Formula, Case, Theory, Remark, Result
"bare Al(110) following sulfur adsorption, 1.1 × 10¹⁴ cm⁻² S added", A = 0.90 nm² per surface cell, r2SCAN+rVV10, from a provisional projection, "mean ICOHP of the intact Al–Al back bonds before modification, for surface Al bonded to 1 S of the added atoms -2.21 eV; bond-averaged ICOHP for intact back bonds from surface Al with 1 added S to neighboring Al, after modification -1.87 eV"
"Br adsorbed on clean NiAl(110), coverage 1.1 nm⁻²", A = 0.92 nm² per surface cell, r2SCAN+rVV10, from a provisional projection, "avg. ICOHP (Ni–Al back bonds, intact), before modification, surface Ni binding 1 added Br -1.56 eV; avg. ICOHP (Ni–Al back bonds, intact), after modification, surface Ni bound to 1 added Br -1.42 eV"